According to PBEsol, a neutral Nb vacancy (site 2 of 3) in Ta2Nb3C2N3 (space group P3m1) (40-atom cell) has a D(E) averaged from about 0.4 eV below to about 0.4 eV above EF of 0.398 states/eV per atom.